First-principles data

beta-Ga2O3 (space group C2/m), Ca on Ga's site next to a vacancy of O, charge +3, spin 1, on the Ga site with 4 O at a mean 1.84 Å and the O site with 3 Ga at a mean 1.91 Å, about C1 symmetry, nucleus: Ga with 6 O at 1.92 to 2.07 Å, 2.07 Å from the atom with the most spin, mean of 2 alike / DD-PBE0 on HSE06 geometries (remark: the isotropic part lacks core polarization) / gallium-69 contact hyperfine constant: -22.9 MHz / anisotropic part (A∥ − a_iso)/2 of the ⁶⁹Ga hyperfine interaction: -0.22 MHz